Simulation summary

According to r2SCAN meta-GGA, PbCd₄Se₅ (Imm2) has an effective mass of electrons of 0.65 mₑ.

According to DFT (PBEsol), Sr6N2BiAs (Fm-3m) (remark: doubtful: the gap is so narrow that the bands may be inverted) has an effective mass of electrons of 0.19 mₑ.

At the DFT (PBEsol) level, MgMn5Te6 (P3m1) (remark: doubtful: the gap is so narrow that the bands may be inverted) shows an effective mass of electrons of 2.46 mₑ.

At the r2SCAN meta-GGA level, niobium pentachloride (NbCl₅) (P6₃/mmc) (remark: doubtful) shows an effective mass of electrons of 4.65 mₑ.

At the SCAN+rVV10 level, In2Al2BP5 (Cm) shows an effective mass of electrons of 0.42 mₑ.

According to HSE06+D3(BJ), C5H13N3O3 (P-1) (remark: doubtful) has an effective mass of electrons of 5.71 mₑ.

At the DFT (PBEsol) level, ordered Ba₀.₂₅Sr₀.₅Ca₀.₂₅Te (P2/m) (remark: doubtful) shows an effective mass of electrons of 0.34 mₑ.

At the r2SCAN+D3(BJ) level, zirconium trisulfide (ZrS₃) (Cmcm) (+0.5% uniaxial strain along [001]) shows an effective mass of electrons of 0.79 mₑ.

According to DFT (PBEsol), Cs2LaYO4 (P2/m) has an effective mass of electrons of 0.49 mₑ.

At the GLLB-SC level, PbCd2S3 (P3m1) shows an effective mass of electrons of 0.35 mₑ.

According to r2SCAN meta-GGA, ordered AlAs₀.₇₅Sb₀.₂₅ (I2₁2₁2₁) has an effective mass of electrons of 0.33 mₑ.

According to DFT-LDA, germanium tetrabromide (GeBr₄) (C2/c) (at 8 GPa) has an effective mass of electrons of 0.99 mₑ.

According to DFT-LDA, ZrSi₂GeO₈ (Cm) has an effective mass of electrons of 0.59 mₑ.

According to r2SCAN meta-GGA, ordered Mg₀.₂₅Cd₀.₇₅Te (I-42m) has an effective mass of electrons of 0.13 mₑ.

At the HSE06 hybrid DFT level, ilmenite-type LiNbO3 (R-3) shows an effective mass of electrons of 2.15 mₑ.

At the EV93 level, NbF5 (P4/n) (at 3 GPa) (remark: doubtful) shows an effective mass of electrons of 3.11 mₑ.